Simulation summary

According to DFT (LDA), PdCuAsO in P4/nmm (-0.75% biaxial strain in the (001) plane) has a density of states within about 0.2 eV of the Fermi level of 0.521 states/eV per atom. At the PET-OMat-S (machine-learned potential) level, hexagonal CrWB4 in P6/mmm, no. 191 (remark: without LO-TO splitting) shows a top optical phonon of 885 cm-1. At the SevenNet-0 (machine-learned potential) level, cubic RbKNaAuF6 in F-43m, no. 216 shows a volume of 17.2 Å³/atom. At the PET-OMat-S (machine-learned potential) level, orthorhombic Ti3Ni2Cu2Al in Pmm2, no. 25 shows an energy of formation of -0.29 eV/atom. At the SevenNet-0 (machine-learned potential) level, tetragonal LuPt2Al2 in P4/nmm, no. 129 shows a bulk modulus of 122 GPa. At the PBEsol+D3(BJ) level, AlGaS2Se in Cmc21 shows a mean electron mass of 0.41 m_e. According to PET-OMat-S (machine-learned potential), tetragonal SiPb in I-4m2, no. 119 has an energy of formation of 0.57 eV/atom. At the DFT-r2SCAN level, orthorhombic LuGeSi in Cmcm, no. 63 shows a lowest optical phonon at the zone centre (negative if imaginary) of 84.62 cm⁻¹. According to vdW-DF-C09, CaPdCuGa2 in I-4m2 has a density of states within about 0.2 eV of the Fermi level of 0.441 states/eV per atom. At the SevenNet-l3i5 (machine-learned potential) level, orthorhombic Ir5Ni in Cmmm, no. 65 shows a shear modulus (Hill average) of 111.6 GPa, a Young's modulus (Hill average) of 299.9 GPa, a Poisson's ratio (Hill average) of 0.344, a longitudinal speed of sound in a polycrystal of 4.820 km/s, a transverse speed of sound in a polycrystal of 2.353 km/s and an elastic Debye temperature of 326.5 K. According to HSE12s, TaNbS4 in P-3m1 (+1% biaxial strain in the (0001) plane) has a theoretical band gap of 0.00 eV. At the DFT-HSE06 level, rhombohedral CaTlInPbCl6 in R3, no. 146 shows a theoretical smallest direct gap of 4.466 eV. According to DFT-r2SCAN, monoclinic K2AgAuS2 in C2/m, no. 12 has a lattice constant a of 8.070 Å, a lattice constant b of 6.360 Å, a lattice constant c of 6.277 Å, a density of 4.611 g/cm³, a mean distance to the nearest neighbour of 2.642 Å and a β of the conventional cell of 91.57 °. According to PET-OMat-S (machine-learned potential), tetragonal Ti4RuCo4Ni in P4/mmm, no. 123 has a shear modulus (Hill average) of 76.02 GPa, a Young's modulus (Hill average) of 198.5 GPa, an elastic constant C11 of 258.6 GPa, an elastic constant C12 of 157.0 GPa, an elastic constant C13 of 105.3 GPa and an elastic constant C33 of 280.1 GPa. According to DFT-PBEsol, tetragonal Au2CuPbSe4 in I-42m, no. 121 has a volume of 25.3 Å³/atom. At the DFT-r2SCAN level, MoGa2 in P6222 (-1.5% biaxial strain in the (0001) plane) shows a volume of 17.4 Å³/atom. At the DFT-PBEsol level, hexagonal YZnSb in P63/mmc, no. 194 shows a volume of 22.3 Å³/atom. According to DFT-PBEsol, ZrTa5B6 in C2/m (-1% biaxial strain in the (001) plane) has a density of states within about 0.4 eV of the Fermi level of 0.209 states/eV per atom, an energy relative to the unstrained cell of 3.855 meV/atom and a mean in-plane stress, positive in tension of -4.974 GPa. According to optB88-vdW, tetragonal CrMoN2 in P4/mmm, no. 123 has a volume of 9.7 Å³/atom. According to r2SCAN+D3(BJ), C2H2N6O4 in P21/c (at 3 GPa) (remark: without LO-TO splitting) has a top optical phonon of 3212 cm-1. According to DFT-PBEsol, EuCuSBr in P4/nmm has a volume of 21.1 Å³/atom. According to DFT-r2SCAN, rhombohedral MgLa2CoO6 in R-3, no. 148 (+1.6% uniaxial strain along [0001], other dimensions held) has a net moment of 0.10 μB/atom. At the DFT-HSE06 level, monoclinic Co3Ni3Cu in Cm, no. 8 (remark: doubtful: it includes the strain energy of another functional's geometry) shows an energy of formation of -0.05 eV/atom. According to SOGGA11, monoclinic C2CuN2Se2 in C2/m, no. 12 has a density of states within about 0.2 eV of the Fermi level of 0.436 states/eV per atom and a largest spin moment on one atom of 0.000 μB. At the HSE06+D3(BJ) level, triclinic C2H14F4O5SeZr in P-1, no. 2 shows a theoretical band gap of 6.43 eV. According to DFT-r2SCAN, monoclinic ScAg5 in C2/m, no. 12 has a bulk modulus of 97 GPa. According to DFT-PBEsol, tetragonal Ag2CuInS4 in I-42m, no. 121 (-0.8% biaxial strain in the (001) plane) (remark: doubtful: the average over energy may be far from the value at the Fermi level itself, and can even change the other way) has a density of states within about 0.2 eV of the Fermi level of 0.649 states/eV per atom. At the DFT-r2SCAN level, tetragonal TiNi4Al5 in P4/mmm, no. 123 (+2% biaxial strain in the (001) plane) shows a strain normal to the (001) plane of -2.071 %. At the PET-OMat-S (machine-learned potential) level, tetragonal Pt5Li in P4/mmm, no. 123 shows an energy of formation of -0.16 eV/atom. According to r2SCAN+D3(BJ), tetragonal AgCu in P4/mmm, no. 123 (-1.5% uniaxial strain along [110]) has a density of states within about 0.2 eV of the Fermi level of 0.277 states/eV per atom and a mean Fermi velocity of 10.46 10⁵ m/s. According to MACE-MPA-0 (machine-learned potential), rhombohedral Bi3SbTe6 in R-3m, no. 166 (R-3m order with 0% unlike pairs) (remark: doubtful: it includes the strain energy of another functional's geometry) has an energy of formation of -0.25 eV/atom. According to DFT-r2SCAN, rhombohedral ZnSnO3 in R32, no. 155 (on the lattice of ZnPbO3) has an elastic constant C33 of 207.6 GPa, an elastic constant C44 of 35.82 GPa, a Poisson's ratio (Hill average) of 0.351, a longitudinal speed of sound in a polycrystal of 5.129 km/s, a transverse speed of sound in a polycrystal of 2.454 km/s and an elastic Debye temperature of 355.7 K.